First-principles data

Formula, Space group, Method, net magnetization [μB/atom]
monoclinic (H3O)UO2(PO4)·3H2O, No. 4, r2SCAN+rVV10, 0.00